intermetallic BaCa₂Sn (001) surface in Cmcm, 4.5 Å film | HSE06 | D(E) averaged from about 0.2 eV below to about 0.2 eV above E_F 0.700 states/eV per atom
Sc₈Te (scandium telluride) in P-62m, (10-10) face, 14.5 Å film | PBEsol | D(E) averaged from about 0.2 eV below to about 0.2 eV above E_F 1.457 states/eV per atom
intermetallic Pt₄CuGa (100) surface in C2/m, 16.5 Å film | r2SCAN | D(E) averaged from about 0.2 eV below to about 0.2 eV above E_F 0.586 states/eV per atom
Hf₃Ti₂C₂N₃ (010) surface in Imm2, 6.7 Å film | r2SCAN+SOC | D(E) averaged from about 0.2 eV below to about 0.2 eV above E_F 0.277 states/eV per atom